Al1 As5 Ga2 In2 (Imm2); PET-OMAD-S+D3(BJ) (machine-learned potential); compression modulus: 65 GPa
C1 Ge2 Si6 Sn3 (C2); PET-OMAD-S (machine-learned potential); compression modulus: 78 GPa
Ag1 Al3 (Cmcm); DFT-r2SCAN; compression modulus: 95 GPa
Nb1 Ta4 V2 (Cmmm); DFT-PBEsol; compression modulus: 201 GPa
Al3 B1 Ga1 P5 (R3m); SevenNet-l3i5 (machine-learned potential); compression modulus: 79 GPa
Au1 Li1 S1 (Cmcm); DFT-PBEsol; compression modulus: 29 GPa
ZnAl2Se3Te (P1); DFT-PBEsol; compression modulus: 40 GPa
Hg3 Mg1 Se1 Te3 (R3m); PET-MAD-S 1.6 (machine-learned potential); compression modulus: 40 GPa